[r2SCAN meta-GGA] YAuO3 (P21/m): one-dimensional r.m.s. amplitude of vibration of yttrium atoms at 0 K = 0.035 Å, one-dimensional r.m.s. amplitude of vibration of gold atoms at 0 K = 0.028 Å, one-dimensional r.m.s. amplitude of vibration of oxygen atoms at 0 K = 0.053 Å
[r²SCAN with spin–orbit coupling] BeSnSb2 (I-42d, tetragonal), mobile holes (h⁺) (remark: The undoped crystal's own electrons and holes change the coefficient by 10 μV/K or more up to 10¹⁹ per cm³ at 300 K, up to 10¹⁹ at 600 K and up to 10²⁰ at 900 K, and the second set's often at heavier doping and lower temperature too. Those values hang on the gap, and on giving electrons and holes the same relaxation time. r2SCAN usually makes a gap too narrow. HSE06 gives these bands a gap of 0.37 eV): S (300 K, doping 1e+18 cm⁻³) = 70 uV/K, S (300 K, doping 1e+19 cm⁻³) = 174 uV/K, S (300 K, doping 1e+20 cm⁻³) = 67 uV/K
[r²SCAN+rVV10] Ga2SbP (P-4m2): average on-site IFC (Ga) = 146 N/m, average on-site IFC (Sb) = 182 N/m, average on-site IFC (P) = 165 N/m
[r2SCAN meta-GGA] CuPtWO6 (Pc, monoclinic), at 300 K: heat-carrier mean free path (median) = 48 nm, median group velocity of heat-carrying phonons = 2.8 km s⁻¹, median τ of heat-carrying phonons = 13 ps
[r²SCAN+rVV10] Tb7MnBr12 (R-3, rhombohedral): one-dimensional r.m.s. amplitude of vibration of terbium atoms at 0 K = 0.037 Å, one-dimensional r.m.s. amplitude of vibration of manganese atoms at 0 K = 0.044 Å, one-dimensional r.m.s. amplitude of vibration of bromine atoms at 0 K = 0.052 Å
[HSE06 with spin–orbit coupling] YIrGe2 (Immm, orthorhombic): σc/τ (undoped, 300 K) = 100 ×10¹⁸ per Ω m s, σc/τ (undoped, 600 K) = 100 ×10¹⁸ per Ω m s, σc/τ (undoped, 900 K) = 100 ×10¹⁸ per Ω m s
[r²SCAN+rVV10] C6H10EuN3O11P2 (C2/c, monoclinic): average phonon frequency of the Eu atoms = 136 cm⁻¹, average phonon frequency of the C atoms = 888 cm⁻¹, average phonon frequency of the P atoms = 610 cm⁻¹, average phonon frequency of the O atoms = 482 cm⁻¹, average phonon frequency of the N atoms = 857 cm⁻¹, average phonon frequency of the H atoms = 1680 cm⁻¹
[r²SCAN with spin–orbit coupling] Na2Zn2O3 (P21/c): undoped Seebeck coefficient at 900 K = -663 uV/K
[r²SCAN+U and HSE06] CaMnF5 (C2/c, monoclinic): εs = 6
[r2SCAN meta-GGA] ordered Ba0.25Sr0.75ZrO3 (Pm, monoclinic): Zr rms displacement from equilibrium along a, ⟨u_a²⟩^(1/2), at 298 K = 0.058 Å, RMS atomic displacement (Zr, b axis, 298 K) = 0.058 Å, root-mean-square displacement of zirconium along the c axis at 298 K = 0.058 Å, O rms displacement from equilibrium along a, ⟨u_a²⟩^(1/2), at 298 K = 0.090 Å, RMS atomic displacement (O, b axis, 298 K) = 0.093 Å, root-mean-square displacement of oxygen along the c axis at 298 K = 0.096 Å
[r²SCAN with spin–orbit coupling] Ge2Ta2O7 (Cmc21, orthorhombic), conduction electrons: maximum S²σ/τ at 300 K = 4.9 ×10¹⁰ W/(m K² s), maximum S²σ/τ at 600 K = 11 ×10¹⁰ W/(m K² s), maximum S²σ/τ at 900 K = 19 ×10¹⁰ W/(m K² s)
[HSE06 with spin–orbit coupling] Sr2WO5 (C2/c, monoclinic), mobile holes (h⁺): S (300 K, doping 1e+18 cm⁻³) = 612 uV/K, S (300 K, doping 1e+19 cm⁻³) = 414 uV/K, S (300 K, doping 1e+20 cm⁻³) = 221 uV/K, S (300 K, doping 1e+21 cm⁻³) = 69 uV/K